Computed values

Calculations on S at the Σ7 (321)[-111] symmetric tilt grain boundary in fcc Ir (substituting on the most open Ir site, one solute atom per 0.83 nm²) with r²SCAN (remark: this method missed its lab check) yield an energy change on moving the solute from a substitutional site in bulk Ir to the segregation site of -2.04 eV.
Calculations on F at the coincidence interface of Ir(111) with TiN(001) (one solute atom per 1.02 nm², matched at 16:11 surface cells, rotated by 4.3°, TiN strained by 3.6% and 0.3%) with PBEsol (remark: not checked against measurements; an idealized interface, with no sites tried inside the TiN) yield an E_seg at the most favorable segregation site, relative to a substitutional site in bulk Ir (negative if bound) of -2.61 eV.
With r²SCAN, we obtain for S segregant at the Ta-terminated Ir(111)/WC-type TaN(0001) coincidence interface (lowest-energy interstitial position, area per solute 1.02 nm², commensurate at 16:13 surface cells, twist angle of 13.9°, in-plane strains of 2.7% and 2.7% in TaN) (remark: not checked against measurements; an idealized interface, with no sites tried inside the TaN) an energy change on moving the solute from a substitutional site in bulk Ir to the segregation site of -0.84 eV.
With r²SCAN, we obtain for interfacial W in the Ir(111)/SiO2(0001) coincidence interface (crystalline SiO2, α-quartz structure, O-terminated) (on the most open Ir position, 1 solute per 0.83 nm², 13:4 surface-cell ratio, 13.9° in-plane rotation, SiO2 under -0.4% and -0.4% strain) (remark: not checked against measurements; an idealized interface, with no sites tried inside the SiO2; the partner has distorted) an energy change on moving the solute from a substitutional site in bulk Ir to the segregation site of 0.41 eV.